Calculations on the GeSc2SeTe3 (100) surface in Imm2 (11.6 Å film) with r2SCAN yield an electron affinity of 4.15 eV.
With PBE, we obtain for ordered Ba0.5Sr0.5RuO3 in Imm2 a DOS near EF (about ±0.4 eV) of 0.491 states/eV per atom, a spin polarization around the Fermi energy of -24.48 % and a max. atomic spin moment ms of 1.331 μ_B.
With r²SCAN+D3(BJ), we obtain for Br substituting for Te (site 1 of 3) in MoVSeTe3 in P3m1 (1 in 12) a lattice constant a of 3.511 Å, a lattice constant c of 13.46 Å, a mean dopant-site bond length (CN = 3) of 2.611 Å and a change in cell volume per atom of -1.076 %.
With PBEsol, we obtain for As substituting for Ge in GeSi3 in R3m (1 in 7) (remark: doubtful: it includes the strain energy of another functional's geometry) a ΔE_sub of 0.37 eV.
Calculations on TiV2Fe3 in P-3m1 with PET-OMat-S (machine-learned potential) yield a transverse sound velocity vt of the polycrystalline aggregate of 2.856 km s⁻¹ and a θD from the mean sound velocity of 415.6 K.
Calculations on the ordered GeS0.5Te0.5 (010) surface in Cm (8.1 Å film) with revPBE yield a calculated minimum direct band gap of 1.179 eV.
With PBE, we obtain for CsScBr2Cl in Cmmm (under +2.25% of biaxial strain in the (110) plane) a DOS near EF (about ±0.4 eV) of 0.562 states/eV per atom.
With PBEsol, we obtain for the ordered Mg0.5Hg0.5O (11-20) surface in P3m1 (8.4 Å film) a calculated minimum direct band gap of 0.952 eV.